Calculated properties

Formula  Space group  Case  Theory  Remark  Result
Si(100)-p(2×2) (clean, buckled dimers)  -  C atom (in C6H18N3Ti; bonded to 3 H and N; C-N 1.48 Å) of the adsorbed product of the step Ti(NMe2)4 → Ti(NMe2)3* + NMe2*, at a coverage of 0.85/nm²  r2SCAN ΔSCF on r2SCAN+rVV10 geometries  its lab check passed, but had no case like this; the product may have lower forms  EB(C 1s) (adsorbate-free surface E_vac = 0, calibrated to one experimental line) 291.28 eV
(10-14) surface of MgCl2  -  reaction Mg(CH3COO)* + Cl* → Mg vacancy + MgCl(CH3COO)(g) at a top Mg atom (originally bonded to 5 Cl), 1.56 nm² surface cell  r2SCAN+rVV10  not checked against measurements  desorption energy of the volatile etch product 3.36 eV
indium gallium oxide (amorphous, 2 In per 1 Ga)  -  In atom (bonded to 6 O; 3.72 Å from the defect) at an O vacancy holding one H (charge +1; as H on metal; the missing O was bonded to 1 In and 2 Ga; nearest metals Ga at 1.9 Å, Ga at 2.5 Å, In at 2.6 Å, In at 2.9 Å and Ga at 3.6 Å)  r²SCAN  not checked against measurements; a learned potential made the glass; without the cell's charged background, about 0.2 eV higher per unit of positive charge; with the core hole its sign may differ  initial-state In 1s core-level shift (CLS) from the mean In binding energy in the defect-free film 0.74 eV; initial-state ΔBE(In 1s) vs. the same atom without the defect 0.16 eV
wurtzite aluminum nitride  P6_3mc  substitutional chromium on the aluminum site, N↑ − N↓ equivalent to 1 μB at q = +2 and 2 μB at q = +1  r²SCAN  -  total mass-weighted distortion ΔQ (+2/+1) 0.75 amu^½ Å; largest single-atom relaxation between charge states +2 and +1 0.07 Å
reaction Ti(N(CH3)2)3(Cp)* → Ti(N(CH3)2)2(Cp)* + N(CH3)2* on Si-terminated C54-TiSi2(111) precovered with 7.7 CH3 per nm²  -  surface cell area 1.82 nm²  RPBE//rev-vdW-DF2  the barrier may be too high, as the path starts above the reactants' lowest state; the surface itself rearranges; the layer rearranges into a higher form than its reference, and a lower one may exist; it binds differently on the clean surface  change in apparent activation energy relative to the clean surface, both measured from the gas phase 2.80 eV
gas-phase reaction Hf(CH3)2Cp2 + Si(OH)3(Si(OH)3) → Hf(Si(OH)3)(CH3)Cp2 + Si(OH)3(CH3)  -  second reactant: a molecular model of an oxygen vacancy, which is an Si-Si bond; surface modeled: silica  ωB97M-V//ωB97X-D3(BJ)  not checked against measurements  ΔHr(T = 298 K) -48.8 kJ/mol; Gibbs free energy of reaction at 100 °C and 1 bar -54.4 kJ/mol; Gibbs free energy of reaction at 200 °C and 1 bar -55.4 kJ/mol; Gibbs free energy of reaction at 300 °C and 1 bar -56.1 kJ/mol; Gibbs free energy of reaction at 400 °C and 1 bar -56.8 kJ/mol
amorphous InGaZnO4 with an amorphous Al2O3 overlayer  -  O atom (bonded to 4 Al at 1.77 to 2.11 Å; 4.1 Å from the defect's centre; 4.5 Å into the amorphous Al2O3 from the interface) at an O vacancy (charge +2; 0.4 Å into the amorphous Al2O3 from the interface) in a stack  HSE06 ΔSCF  atoms' shifts narrowly missed their lab check; one small model of the interface; includes a wider rearrangement of the stack; an unsure alignment; atoms move off their sites  EB − ⟨EB⟩ for O 1s (average taken inside the amorphous Al2O3 without the defect) 0.83 eV
orthorhombic dimolybdenum carbide  Pbcn  oxygen interstitial defect, alternative low-energy configuration, O coordinated to 4 Mo and 3 C, 1.54 Å from the closest Mo site of the defect-free lattice  r²SCAN  -  smallest ħω of the three localized O modes in a rigid host lattice 64 meV; O vibrational energy ħω (middle of three modes, frozen host lattice) 73 meV; energy of the highest of the three local vibrational modes of O in a frozen host lattice 98 meV
O diffusion along the Σ9 (221)[1-10] symmetric tilt grain boundary in fcc Cu  -  -  GGA-PBEsol  the same calculation in r2SCAN missed its lab check  segregation energy relative to the most stable site in bulk Cu (negative = favourable) -0.98 eV
bare α-Al2O3(0001)  -  gain peak (mostly the antisymmetric C-H stretch of CH3 bonded to N) in the infrared difference spectrum (after less before, reacting groups only, field normal to the surface, 20 cm-1 line width) of the step SiMe2(NMe2)2 → SiMe2(NMe2)* + NMe2*, 1.4 nm² cell  r2SCAN+rVV10  not checked against measurements; other bonds also changed, which the equation doesn't show; the product may have lower forms  per-cell gain in infrared absorption intensity, given as that of one equally tall line 10 km/mol
bixbyite indium(III) oxide  Ia-3  complex of substitutional germanium on the indium site and substitutional zinc on the indium site, charge +1, spin 1/2, on the In site with 6 O at a mean 2.18 Å and the In site with 6 O at a mean 2.19 Å, about C1 symmetry, nucleus: In with 6 O at 2.16 to 2.26 Å, 2.26 Å from the atom with the most spin  DD-PBE0 on HSE06 geometries  a lower, rearranged state exists  ¹¹⁵In nuclear quadrupole coupling constant 162 MHz; spin density integrated over the atom's Voronoi cell -0.005 electrons
orthorhombic Hf0.5Zr0.5O2 between W(001) electrodes with 6.0 more O per nm²  -  N on O's site (in the electrode's outer plane that the polarization points towards; nearest its centre are N at 0.0 Å, W at 1.9 Å and W at 1.9 Å) in a stack  PBEsol on r2SCAN geometries  atoms' shifts narrowly missed their lab check; one small model of the interface; the stack has a lower, rebuilt form; includes a wider rearrangement of the stack; atoms move off their sites  initial-state W 4f BE with the defect minus that without it, for one atom 3.7 Å from the defect center 0.33 eV; initial-state O 1s BE with the defect minus that without it, for one atom 3.8 Å from the defect center 0.12 eV